Relaxed structures from a DFT study of these cases:
- dicarbonyl(cyclopentadienyl)(ethyl)ruthenium adsorbed on wurtzite CoO(0001) with 5.7 bridging OH per nm² (a model of cobalt's native oxide)
- the reaction O-H* + RuCpEt(CO)2 → O-RuEt(CO)2* + CpH (RuCpEt(CO)2 = dicarbonyl(cyclopentadienyl)(ethyl)ruthenium) on wurtzite CoO(0001) with 5.7 bridging OH per nm² (a model of cobalt's native oxide)
- the reaction RuCpEt(CO)2 → C9H9O2Ru* + H* (by C-H scission; RuCpEt(CO)2 = dicarbonyl(cyclopentadienyl)(ethyl)ruthenium) on wurtzite CoO(0001) with 5.7 bridging OH per nm² (a model of cobalt's native oxide)
- the reaction O-H* + RuCpEt(CO)2 → O-Ru(C5H5)(CO)2* + C2H6 (RuCpEt(CO)2 = dicarbonyl(cyclopentadienyl)(ethyl)ruthenium) on wurtzite CoO(0001) with 5.7 bridging OH per nm² (a model of cobalt's native oxide)
- the reaction RuCpEt(CO)2 → Ru(C5H5)Et(CO)* + CO (RuCpEt(CO)2 = dicarbonyl(cyclopentadienyl)(ethyl)ruthenium) on wurtzite CoO(0001) with 5.7 bridging OH per nm² (a model of cobalt's native oxide)
- the reaction RuCpEt(CO)2 → Ru(C5H5)(CO)2* + Et* (RuCpEt(CO)2 = dicarbonyl(cyclopentadienyl)(ethyl)ruthenium) on wurtzite CoO(0001) with 5.7 bridging OH per nm² (a model of cobalt's native oxide)

They can include metastable forms and reference structures, such as a clean host or a free molecule. Learned potentials proposed many of the starting structures, and made any amorphous part.

A slab (C9Co48H26O58Ru), relaxed in r2SCAN+rVV10 with the first 40 atoms held:
142
Lattice="12.7368 0 0 -6.3684 11.0304 0 0 0 30" pbc="T T F"
H 1.754 0.906 6.001
H 8.122 0.905 6.001
H 0.161 3.662 6
H 6.529 3.664 6.001
H -1.429 6.42 6.001
H 4.937 6.42 6.001
H -3.023 9.176 6.001
H 3.343 9.178 6.001
O 1.616 0.842 6.953
O 7.983 0.842 6.953
O 4.662 0.851 7.036
O 11.029 0.853 7.035
O 0.023 3.598 6.952
O 3.07 3.609 7.035
O 6.391 3.6 6.953
O 9.437 3.61 7.036
O -1.568 6.356 6.953
O 1.477 6.366 7.036
O 4.799 6.357 6.953
O 7.845 6.368 7.035
O -3.161 9.113 6.953
O -0.115 9.124 7.035
O 3.206 9.114 6.953
O 6.253 9.126 7.036
Co -0.131 1.685 7.573
Co 6.238 1.686 7.574
Co -1.722 4.443 7.574
Co 4.645 4.444 7.574
Co -3.314 7.199 7.574
Co 3.053 7.201 7.574
Co -4.906 9.958 7.574
Co 1.46 9.959 7.574
Co 3.228 1.888 7.74
Co 9.595 1.89 7.74
Co 1.635 4.645 7.739
Co 8.002 4.647 7.74
Co 0.044 7.403 7.741
Co 6.411 7.405 7.74
Co -1.55 10.16 7.74
Co 4.818 10.162 7.739
O 6.349 1.784 9.515
O -0.081 1.901 9.51
O 4.758 4.531 9.519
O -1.678 4.662 9.512
O 3.166 7.29 9.514
O -3.266 7.416 9.514
O 1.572 10.053 9.513
O -4.856 10.175 9.511
O 3.252 1.798 9.702
O 9.538 1.925 9.7
O 1.661 4.547 9.704
O 7.943 4.676 9.704
O 0.066 7.304 9.705
O 6.357 7.435 9.701
O -1.53 10.061 9.702
O 4.763 10.192 9.697
Co 7.951 0.871 10.132
Co 1.526 0.993 10.128
Co -0.072 3.752 10.124
Co 4.77 6.378 10.134
Co -1.665 6.508 10.139
Co 3.174 9.138 10.125
Co -3.257 9.262 10.141
Co 6.358 3.623 10.157
Co 4.834 0.87 10.39
Co 11.125 1.01 10.377
Co 3.244 3.629 10.412
Co 9.532 3.772 10.392
Co 1.651 6.383 10.399
Co 7.943 6.525 10.389
Co 0.057 9.143 10.39
Co 6.352 9.285 10.382
O 8.043 0.669 12.032
O 1.448 1.104 12.041
O -0.168 3.851 12.04
O 4.866 6.197 12.039
O 3.26 8.943 12.028
O 6.446 3.425 12.064
O -1.75 6.615 12.056
O -3.35 9.375 12.058
O 4.911 0.761 12.38
O 11.074 1.063 12.371
O 3.317 3.535 12.413
O 9.495 3.837 12.392
O 1.724 6.286 12.396
O 7.909 6.594 12.387
O 0.133 9.047 12.389
O 6.31 9.363 12.376
Co -0.057 2.058 12.809
Co -1.631 4.837 12.845
Co 3.39 7.203 12.846
Co -3.223 7.597 12.848
Co 1.795 9.955 12.847
Co -4.824 10.36 12.844
Co 3.191 1.622 12.885
Co 6.574 1.666 12.877
Co 9.369 1.918 12.855
Co 1.573 4.375 12.87
Co 4.982 4.457 12.867
Co 7.779 4.676 12.87
Co 0.001 7.151 12.87
Co 6.2 7.447 12.854
Co -1.595 9.903 12.866
Co 4.587 10.182 12.861
O 0.89 3.06 14.231
O -0.648 5.873 14.247
O 4.783 7.57 14.238
O -2.24 8.63 14.245
O 2.498 0.355 14.268
O 7.979 1.966 14.269
O 6.371 4.794 14.273
O 3.168 10.258 14.261
H 9.387 0.004 14.813
H 1.514 2.557 14.769
H -0.04 5.39 14.818
H 6.273 5.577 14.828
H -1.652 8.132 14.823
H 4.64 8.34 14.801
H -3.264 10.877 14.82
H 7.843 2.723 14.851
H 3.771 5.475 15.048
O 4.916 2.164 15.068
H 2.144 4.775 15.093
H 2.133 7.274 15.493
C 2.915 5.266 15.693
C 4.379 2.837 15.844
C 2.397 6.562 16.289
H 1.462 1.539 16.709
H 1.501 6.412 16.897
H 3.146 7.053 16.914
H 0.479 4.01 17.014
Ru 3.459 3.762 17.139
C 1.758 2.253 17.464
C 4.938 4.83 17.451
C 1.23 3.554 17.641
O 5.857 5.501 17.626
C 2.745 2.034 18.478
H 3.326 1.135 18.613
C 1.891 4.159 18.747
H 1.702 5.144 19.143
C 2.826 3.208 19.263
H 3.483 3.362 20.105

A slab (C9Co48H26O58Ru), relaxed in r2SCAN+rVV10 with the first 40 atoms held:
142
Lattice="12.7368 0 0 -6.3684 11.0304 0 0 0 30" pbc="T T F"
H 1.754 0.906 6.001
H 8.122 0.905 6.001
H 0.161 3.662 6
H 6.529 3.664 6.001
H -1.429 6.42 6.001
H 4.937 6.42 6.001
H -3.023 9.176 6.001
H 3.343 9.178 6.001
O 1.616 0.842 6.953
O 7.983 0.842 6.953
O 4.662 0.851 7.036
O 11.029 0.853 7.035
O 0.023 3.598 6.952
O 3.07 3.609 7.035
O 6.391 3.6 6.953
O 9.437 3.61 7.036
O -1.568 6.356 6.953
O 1.477 6.366 7.036
O 4.799 6.357 6.953
O 7.845 6.368 7.035
O -3.161 9.113 6.953
O -0.115 9.124 7.035
O 3.206 9.114 6.953
O 6.253 9.126 7.036
Co -0.131 1.685 7.573
Co 6.238 1.686 7.574
Co -1.722 4.443 7.574
Co 4.645 4.444 7.574
Co -3.314 7.199 7.574
Co 3.053 7.201 7.574
Co -4.906 9.958 7.574
Co 1.46 9.959 7.574
Co 3.228 1.888 7.74
Co 9.595 1.89 7.74
Co 1.635 4.645 7.739
Co 8.002 4.647 7.74
Co 0.044 7.403 7.741
Co 6.411 7.405 7.74
Co -1.55 10.16 7.74
Co 4.818 10.162 7.739
O 6.349 1.777 9.514
O -0.082 1.903 9.513
O 4.755 4.54 9.513
O -1.672 4.662 9.511
O 3.164 7.3 9.515
O -3.266 7.419 9.511
O 1.573 10.048 9.518
O -4.862 10.178 9.513
O 3.25 1.79 9.704
O 9.542 1.922 9.7
O 1.654 4.547 9.701
O 7.946 4.678 9.698
O 0.068 7.315 9.703
O 6.354 7.442 9.7
O -1.524 10.064 9.705
O 4.758 10.192 9.703
Co 7.954 0.866 10.13
Co 1.519 0.994 10.137
Co 6.357 3.625 10.126
Co -0.074 3.749 10.141
Co 4.766 6.388 10.133
Co -1.659 6.511 10.129
Co -3.257 9.269 10.128
Co 3.173 9.14 10.156
Co 4.835 0.869 10.399
Co 11.128 1.011 10.388
Co 3.241 3.629 10.39
Co 9.536 3.772 10.381
Co 1.65 6.386 10.391
Co 7.941 6.528 10.378
Co 0.059 9.146 10.413
Co 6.348 9.289 10.391
O 8.052 0.686 12.035
O 6.445 3.43 12.028
O 4.86 6.186 12.033
O -1.735 6.623 12.042
O -3.351 9.368 12.044
O 1.435 1.102 12.054
O -0.165 3.861 12.057
O 3.262 8.941 12.062
O 4.908 0.773 12.398
O 11.093 1.081 12.385
O 3.318 3.533 12.389
O 9.494 3.852 12.375
O 1.727 6.278 12.381
O 7.891 6.583 12.373
O 0.133 9.055 12.414
O 6.31 9.354 12.391
Co 6.576 1.689 12.845
Co -0.039 2.083 12.847
Co 4.979 4.44 12.848
Co -1.64 4.848 12.843
Co -3.238 7.576 12.814
Co -4.817 10.355 12.845
Co 3.185 1.636 12.869
Co 9.385 1.935 12.852
Co 1.589 4.39 12.866
Co 7.771 4.671 12.86
Co 0.007 7.141 12.889
Co 3.39 7.181 12.876
Co 6.185 7.435 12.857
Co -1.608 9.892 12.873
Co 1.799 9.976 12.861
Co 4.593 10.194 12.869
O 2.533 0.361 14.247
O 7.97 2.055 14.236
O 0.945 3.114 14.244
O -2.288 8.576 14.236
O 6.353 4.746 14.261
O -0.686 5.87 14.268
O 4.792 7.486 14.27
O 3.184 10.314 14.269
H 9.456 0.069 14.821
H 1.533 2.614 14.821
H 7.827 2.826 14.798
H -0.085 5.362 14.825
H 6.203 5.521 14.815
H -1.666 8.07 14.773
H -3.234 10.906 14.822
H 4.656 8.243 14.85
O 1.69 7.708 15.048
H 0.51 10.991 14.989
H -1.124 10.328 15.165
H 5.293 1.802 15.496
C -0.305 10.82 15.697
C 1.181 8.395 15.831
C 5.615 1.112 16.289
H 6.422 1.61 16.831
H -1.771 7.178 16.822
H 4.773 0.997 16.977
Ru 0.311 9.346 17.142
H -2.666 9.674 17.189
C 1.803 10.415 17.377
O 9.094 0.059 17.514
C -1.409 7.881 17.558
C -1.892 9.195 17.769
C -0.371 7.633 18.514
H 0.192 6.719 18.613
C -1.154 9.778 18.836
H -1.295 10.766 19.244
C -0.215 8.801 19.297
H 0.492 8.935 20.101

A slab (C9Co48H26O58Ru), relaxed in r2SCAN+rVV10 with the first 40 atoms held:
142
Lattice="12.7368 0 0 -6.3684 11.0304 0 0 0 30" pbc="T T F"
H 1.754 0.906 6.001
H 8.122 0.905 6.001
H 0.161 3.662 6
H 6.529 3.664 6.001
H -1.429 6.42 6.001
H 4.937 6.42 6.001
H -3.023 9.176 6.001
H 3.343 9.178 6.001
O 1.616 0.842 6.953
O 7.983 0.842 6.953
O 4.662 0.851 7.036
O 11.029 0.853 7.035
O 0.023 3.598 6.952
O 3.07 3.609 7.035
O 6.391 3.6 6.953
O 9.437 3.61 7.036
O -1.568 6.356 6.953
O 1.477 6.366 7.036
O 4.799 6.357 6.953
O 7.845 6.368 7.035
O -3.161 9.113 6.953
O -0.115 9.124 7.035
O 3.206 9.114 6.953
O 6.253 9.126 7.036
Co -0.131 1.685 7.573
Co 6.238 1.686 7.574
Co -1.722 4.443 7.574
Co 4.645 4.444 7.574
Co -3.314 7.199 7.574
Co 3.053 7.201 7.574
Co -4.906 9.958 7.574
Co 1.46 9.959 7.574
Co 3.228 1.888 7.74
Co 9.595 1.89 7.74
Co 1.635 4.645 7.739
Co 8.002 4.647 7.74
Co 0.044 7.403 7.741
Co 6.411 7.405 7.74
Co -1.55 10.16 7.74
Co 4.818 10.162 7.739
O -0.05 1.85 9.517
O 6.345 1.785 9.512
O 4.751 4.546 9.509
O -1.649 4.603 9.52
O 3.157 7.305 9.512
O -3.233 7.361 9.519
O -4.826 10.119 9.517
O 1.571 10.06 9.512
O 3.234 1.839 9.7
O 9.556 1.905 9.706
O 1.633 4.601 9.7
O 7.965 4.66 9.705
O 0.047 7.358 9.703
O 6.374 7.419 9.703
O -1.541 10.115 9.702
O 4.78 10.175 9.704
Co 1.564 0.943 10.126
Co 7.948 0.874 10.125
Co 6.353 3.631 10.116
Co -0.034 3.701 10.137
Co 4.761 6.392 10.115
Co -1.619 6.454 10.133
Co 3.171 9.147 10.131
Co -3.21 9.216 10.126
Co 4.809 0.918 10.418
Co 11.139 0.988 10.39
Co 3.21 3.676 10.403
Co 9.544 3.746 10.403
Co 1.622 6.434 10.417
Co 7.955 6.504 10.393
Co 0.035 9.192 10.416
Co 6.363 9.262 10.39
O 8.022 0.679 12.032
O 1.54 0.891 12.046
O 6.42 3.435 12.024
O 4.84 6.193 12.018
O 3.251 8.949 12.038
O -3.233 9.178 12.047
O -0.067 3.66 12.057
O -1.64 6.41 12.055
O 4.822 0.895 12.394
O 11.085 1.033 12.395
O 3.21 3.643 12.372
O 9.475 3.797 12.412
O 1.64 6.409 12.39
O 7.897 6.557 12.4
O 0.053 9.168 12.389
O 6.306 9.308 12.4
Co 6.534 1.681 12.826
Co 0.053 1.891 12.768
Co 4.915 4.43 12.806
Co -1.554 4.649 12.788
Co 3.355 7.191 12.828
Co -3.13 7.412 12.756
Co 1.763 9.955 12.835
Co -4.728 10.16 12.769
Co 9.362 1.876 12.866
Co 7.737 4.642 12.861
Co 6.174 7.398 12.858
Co 4.587 10.157 12.873
Co 3.085 1.765 13.034
Co 1.492 4.527 13.036
Co -0.089 7.285 13.037
Co -1.679 10.043 13.038
O 1.435 2.653 14.094
O -0.161 5.416 14.111
O -1.752 8.181 14.093
O -3.354 10.922 14.098
O 7.919 1.985 14.263
O 6.261 4.741 14.259
O 4.746 7.451 14.262
O 3.153 10.249 14.26
H 6.084 5.571 14.722
H 9.403 0.001 14.811
H 7.804 2.801 14.763
H 4.608 8.22 14.827
H 8.614 4.966 14.946
H 1.255 2.633 15.037
H -1.876 8.159 15.045
H -0.227 5.426 15.069
H -3.477 10.92 15.05
H -2.568 5.761 15.165
H 8.37 7.458 15.249
O 11.304 2.427 15.46
C 9.229 5.516 15.667
C 10.653 3.111 16.128
C 8.516 6.782 16.105
H 7.526 6.58 16.52
H 6.656 4.182 16.639
H 7.752 1.758 16.761
H -3.655 7.332 16.863
Ru 9.577 4.099 17.257
C 7.306 3.832 17.43
C 7.896 2.546 17.487
C -1.738 5.192 17.692
O -0.848 5.891 17.92
C 7.77 4.581 18.552
C 8.72 2.481 18.656
H 7.491 5.591 18.805
H 9.299 1.63 18.978
C 8.64 3.735 19.307
H 9.153 4.01 20.216

A slab (C9Co48H26O58Ru), relaxed in r2SCAN+rVV10 with the first 40 atoms held:
142
Lattice="12.7368 0 0 -6.3684 11.0304 0 0 0 30" pbc="T T F"
H 1.754 0.906 6.001
H 8.122 0.905 6.001
H 0.161 3.662 6
H 6.529 3.664 6.001
H -1.429 6.42 6.001
H 4.937 6.42 6.001
H -3.023 9.176 6.001
H 3.343 9.178 6.001
O 1.616 0.842 6.953
O 7.983 0.842 6.953
O 4.662 0.851 7.036
O 11.029 0.853 7.035
O 0.023 3.598 6.952
O 3.07 3.609 7.035
O 6.391 3.6 6.953
O 9.437 3.61 7.036
O -1.568 6.356 6.953
O 1.477 6.366 7.036
O 4.799 6.357 6.953
O 7.845 6.368 7.035
O -3.161 9.113 6.953
O -0.115 9.124 7.035
O 3.206 9.114 6.953
O 6.253 9.126 7.036
Co -0.131 1.685 7.573
Co 6.238 1.686 7.574
Co -1.722 4.443 7.574
Co 4.645 4.444 7.574
Co -3.314 7.199 7.574
Co 3.053 7.201 7.574
Co -4.906 9.958 7.574
Co 1.46 9.959 7.574
Co 3.228 1.888 7.74
Co 9.595 1.89 7.74
Co 1.635 4.645 7.739
Co 8.002 4.647 7.74
Co 0.044 7.403 7.741
Co 6.411 7.405 7.74
Co -1.55 10.16 7.74
Co 4.818 10.162 7.739
O 6.348 1.782 9.513
O -0.08 1.904 9.51
O 4.757 4.541 9.515
O -1.674 4.661 9.511
O 3.165 7.29 9.518
O -3.27 7.419 9.513
O 1.573 10.049 9.514
O -4.858 10.176 9.514
O 3.246 1.789 9.702
O 9.538 1.921 9.698
O 1.66 4.557 9.702
O 7.946 4.684 9.7
O 0.067 7.306 9.706
O 6.351 7.435 9.703
O -1.527 10.063 9.704
O 4.766 10.195 9.7
Co 7.95 0.867 10.126
Co 1.518 0.992 10.141
Co 6.358 3.63 10.133
Co -0.067 3.753 10.127
Co -1.665 6.511 10.129
Co 3.178 9.138 10.13
Co -3.257 9.266 10.138
Co 4.766 6.382 10.155
Co 4.834 0.871 10.39
Co 11.128 1.015 10.381
Co 3.242 3.629 10.391
Co 9.533 3.77 10.378
Co 1.651 6.388 10.412
Co 7.94 6.53 10.392
Co 0.058 9.142 10.4
Co 6.352 9.284 10.388
O 8.037 0.671 12.028
O 6.452 3.426 12.034
O -0.143 3.864 12.04
O -1.76 6.609 12.046
O 3.275 8.958 12.035
O 1.426 1.104 12.058
O 4.854 6.183 12.061
O -3.342 9.373 12.055
O 4.909 0.774 12.389
O 11.085 1.094 12.375
O 3.318 3.519 12.381
O 9.482 3.825 12.374
O 1.725 6.296 12.413
O 7.901 6.595 12.392
O 0.132 9.045 12.398
O 6.316 9.354 12.385
Co 6.571 1.681 12.848
Co -0.048 2.09 12.843
Co -1.646 4.817 12.813
Co -3.225 7.596 12.846
Co 1.799 9.961 12.846
Co 4.607 10.208 12.85
Co -4.815 10.356 12.847
Co 3.181 1.631 12.866
Co 9.362 1.912 12.86
Co 1.599 4.383 12.889
Co 4.982 4.424 12.874
Co 7.776 4.676 12.857
Co -0.017 7.134 12.874
Co 3.391 7.218 12.861
Co 6.185 7.436 12.87
Co -1.592 9.908 12.869
O 2.537 0.357 14.244
O -0.692 5.814 14.234
O -2.244 8.633 14.248
O 3.194 10.326 14.236
O 7.945 1.986 14.261
O 0.903 3.114 14.268
O 6.382 4.728 14.269
O 4.777 7.558 14.269
H 9.419 0.065 14.799
H 1.505 2.606 14.825
H 7.795 2.761 14.815
H -0.071 5.307 14.771
H 6.246 5.486 14.85
H -1.643 8.15 14.825
H 4.678 8.348 14.813
H -3.244 10.887 14.821
O 3.274 4.954 15.042
H 2.092 8.226 14.987
H 0.456 7.573 15.179
H 0.517 10.076 15.506
C 1.282 8.061 15.702
C 2.767 5.638 15.828
C 0.848 9.388 16.297
H -0.209 4.445 16.827
H 1.665 9.884 16.825
H 0.015 9.278 16.997
Ru 1.903 6.586 17.145
H -1.07 6.95 17.225
C 3.396 7.655 17.376
O 4.32 8.329 17.511
C 0.169 5.138 17.564
C -0.296 6.455 17.793
C 1.214 4.87 18.508
H 1.768 3.949 18.592
C 0.459 7.021 18.857
C 1.391 6.028 19.3
H 0.333 8.006 19.275
H 2.107 6.146 20.098

A slab (C9Co48H26O58Ru), relaxed in r2SCAN+rVV10 with the first 40 atoms held:
142
Lattice="12.7368 0 0 -6.3684 11.0304 0 0 0 30" pbc="T T F"
H 1.754 0.906 6.001
H 8.122 0.905 6.001
H 0.161 3.662 6
H 6.529 3.664 6.001
H -1.429 6.42 6.001
H 4.937 6.42 6.001
H -3.023 9.176 6.001
H 3.343 9.178 6.001
O 1.616 0.842 6.953
O 7.983 0.842 6.953
O 4.662 0.851 7.036
O 11.029 0.853 7.035
O 0.023 3.598 6.952
O 3.07 3.609 7.035
O 6.391 3.6 6.953
O 9.437 3.61 7.036
O -1.568 6.356 6.953
O 1.477 6.366 7.036
O 4.799 6.357 6.953
O 7.845 6.368 7.035
O -3.161 9.113 6.953
O -0.115 9.124 7.035
O 3.206 9.114 6.953
O 6.253 9.126 7.036
Co -0.131 1.685 7.573
Co 6.238 1.686 7.574
Co -1.722 4.443 7.574
Co 4.645 4.444 7.574
Co -3.314 7.199 7.574
Co 3.053 7.201 7.574
Co -4.906 9.958 7.574
Co 1.46 9.959 7.574
Co 3.228 1.888 7.74
Co 9.595 1.89 7.74
Co 1.635 4.645 7.739
Co 8.002 4.647 7.74
Co 0.044 7.403 7.741
Co 6.411 7.405 7.74
Co -1.55 10.16 7.74
Co 4.818 10.162 7.739
O 6.35 1.789 9.51
O -0.053 1.85 9.516
O 4.75 4.545 9.512
O -1.643 4.607 9.518
O 3.159 7.301 9.512
O -3.235 7.362 9.518
O -4.83 10.117 9.517
O 1.57 10.056 9.511
O 3.232 1.843 9.703
O 9.561 1.906 9.704
O 1.641 4.6 9.702
O 7.969 4.663 9.704
O 0.047 7.356 9.703
O 6.373 7.417 9.705
O -1.545 10.113 9.701
O 4.781 10.174 9.704
Co 1.562 0.941 10.119
Co 7.953 0.872 10.113
Co 6.356 3.637 10.115
Co -0.029 3.703 10.129
Co 4.761 6.39 10.126
Co -1.622 6.459 10.134
Co 3.172 9.145 10.127
Co -3.215 9.215 10.13
Co 4.811 0.918 10.407
Co 11.14 0.987 10.393
Co 3.215 3.677 10.419
Co 9.548 3.747 10.395
Co 1.623 6.434 10.419
Co 7.955 6.505 10.397
Co 0.032 9.19 10.415
Co 6.361 9.259 10.397
O 8.04 0.674 12.019
O 1.524 0.889 12.038
O 6.437 3.443 12.02
O 4.836 6.189 12.031
O 3.245 8.946 12.032
O -3.251 9.173 12.048
O -0.056 3.662 12.051
O -1.653 6.416 12.055
O 4.836 0.895 12.38
O 11.084 1.03 12.401
O 3.225 3.645 12.397
O 9.49 3.791 12.404
O 1.632 6.408 12.394
O 7.897 6.551 12.405
O 0.045 9.168 12.387
O 6.301 9.3 12.404
Co 6.552 1.683 12.789
Co 0.047 1.894 12.76
Co 4.942 4.434 12.821
Co -1.548 4.652 12.771
Co 3.346 7.192 12.833
Co -3.14 7.416 12.78
Co 1.757 9.953 12.829
Co -4.74 10.163 12.782
Co 9.366 1.877 12.872
Co 7.769 4.642 12.875
Co 6.171 7.39 12.88
Co 4.581 10.149 12.878
Co 3.085 1.751 13.006
Co 1.492 4.529 13.044
Co -0.102 7.288 13.043
Co -1.688 10.039 13.029
O 1.417 2.653 14.095
O -0.173 5.416 14.101
O -1.763 8.18 14.096
O -3.348 10.934 14.066
O 7.918 1.96 14.25
O 6.324 4.71 14.256
O 4.73 7.472 14.26
O 3.139 10.241 14.257
H 7.768 2.741 14.797
H 6.182 5.473 14.827
H 4.592 8.239 14.827
H 3.007 11.013 14.819
H 2.968 -0.001 15.024
H 1.226 2.565 15.032
H -1.913 8.216 15.045
H -0.304 5.416 15.053
H 5.6 1.256 15.253
H 3.658 3.112 15.386
C 5.266 1.768 16.144
C 4.249 2.745 16.215
O 0.662 0.983 16.886
O -2.492 9.035 17.04
C 1.789 0.946 17.136
C -2.617 10.169 17.221
Ru 3.602 0.96 17.497
C 5.8 1.59 17.462
C 4.138 3.177 17.577
H 6.604 0.923 17.733
H 3.467 3.936 17.949
C 5.11 2.47 18.333
H 5.27 2.559 19.396
C 3.109 0.504 19.55
H -3.846 10.617 19.594
H 1.398 1.823 19.801
H 4.067 0.296 20.033
H 2.928 2.565 20.249
C 2.37 1.626 20.258
H 2.189 1.368 21.309

A slab (C9Co48H26O58Ru), relaxed in r2SCAN+rVV10 with the first 40 atoms held:
142
Lattice="12.7368 0 0 -6.3684 11.0304 0 0 0 30" pbc="T T F"
H 1.754 0.906 6.001
H 8.122 0.905 6.001
H 0.161 3.662 6
H 6.529 3.664 6.001
H -1.429 6.42 6.001
H 4.937 6.42 6.001
H -3.023 9.176 6.001
H 3.343 9.178 6.001
O 1.616 0.842 6.953
O 7.983 0.842 6.953
O 4.662 0.851 7.036
O 11.029 0.853 7.035
O 0.023 3.598 6.952
O 3.07 3.609 7.035
O 6.391 3.6 6.953
O 9.437 3.61 7.036
O -1.568 6.356 6.953
O 1.477 6.366 7.036
O 4.799 6.357 6.953
O 7.845 6.368 7.035
O -3.161 9.113 6.953
O -0.115 9.124 7.035
O 3.206 9.114 6.953
O 6.253 9.126 7.036
Co -0.131 1.685 7.573
Co 6.238 1.686 7.574
Co -1.722 4.443 7.574
Co 4.645 4.444 7.574
Co -3.314 7.199 7.574
Co 3.053 7.201 7.574
Co -4.906 9.958 7.574
Co 1.46 9.959 7.574
Co 3.228 1.888 7.74
Co 9.595 1.89 7.74
Co 1.635 4.645 7.739
Co 8.002 4.647 7.74
Co 0.044 7.403 7.741
Co 6.411 7.405 7.74
Co -1.55 10.16 7.74
Co 4.818 10.162 7.739
O 6.356 1.775 9.512
O -0.084 1.899 9.512
O 4.76 4.538 9.51
O -1.68 4.653 9.518
O 3.167 7.298 9.513
O -3.263 7.41 9.515
O 1.58 10.051 9.515
O -4.855 10.17 9.513
O 3.246 1.785 9.699
O 9.543 1.925 9.705
O 1.647 4.55 9.7
O 7.954 4.68 9.702
O 0.06 7.304 9.704
O 6.363 7.438 9.701
O -1.526 10.059 9.702
O 4.767 10.195 9.703
Co 7.961 0.867 10.138
Co 1.516 0.988 10.134
Co 6.366 3.625 10.12
Co -0.079 3.743 10.144
Co 4.772 6.387 10.123
Co -1.665 6.498 10.146
Co 3.181 9.142 10.141
Co -3.255 9.257 10.136
Co 4.836 0.869 10.382
Co 11.128 1.013 10.399
Co 3.236 3.626 10.371
Co 9.532 3.768 10.412
Co 1.65 6.387 10.388
Co 7.946 6.526 10.397
Co 0.062 9.142 10.391
Co 6.353 9.286 10.39
O 8.05 0.668 12.043
O 1.43 1.081 12.049
O 6.45 3.422 12.023
O 4.869 6.183 12.024
O 3.28 8.937 12.046
O -0.16 3.842 12.06
O -1.74 6.608 12.065
O -3.336 9.359 12.052
O 4.905 0.776 12.378
O 11.09 1.076 12.395
O 3.306 3.521 12.361
O 9.48 3.84 12.411
O 1.737 6.294 12.383
O 7.905 6.595 12.395
O 0.145 9.05 12.389
O 6.313 9.347 12.39
Co 6.567 1.675 12.838
Co 4.958 4.422 12.814
Co -4.81 10.339 12.847
Co 3.174 1.628 12.86
Co 9.371 1.91 12.893
Co -0.028 2.066 12.868
Co 1.589 4.395 12.86
Co 7.751 4.672 12.867
Co -1.629 4.828 12.856
Co 0.009 7.149 12.871
Co 3.404 7.187 12.851
Co 6.192 7.432 12.854
Co -3.213 7.589 12.86
Co -1.586 9.909 12.857
Co 1.809 9.952 12.855
Co 4.603 10.195 12.867
O 2.553 0.336 14.235
O 1.006 3.098 14.23
O -0.594 5.845 14.239
O -2.214 8.643 14.242
O 7.912 2.003 14.268
O 6.277 4.743 14.255
O 4.786 7.472 14.268
O 3.187 10.264 14.265
H 6.112 5.562 14.741
H 9.439 -0.001 14.84
H 1.598 2.611 14.813
H 7.783 2.808 14.786
H 0.007 5.358 14.814
H -1.623 8.174 14.841
H 4.655 8.234 14.843
H -3.226 10.863 14.807
H 8.467 5.247 14.959
O 10.892 2.642 15.149
H -2.742 6.086 15.247
H 8.127 7.709 15.398
C 9.055 5.781 15.711
C 10.382 3.32 15.938
C 8.286 6.989 16.214
H 7.302 6.727 16.611
H 7.582 1.97 16.87
H 6.514 4.413 16.854
H -3.906 7.523 16.997
Ru 9.476 4.286 17.215
C 7.799 2.756 17.579
C 7.228 4.051 17.579
C -1.754 5.299 17.575
O -0.819 5.937 17.789
C 8.714 2.668 18.674
C 7.793 4.784 18.664
H 9.305 1.806 18.941
H 7.554 5.797 18.945
C 8.709 3.919 19.338
H 9.3 4.178 20.203
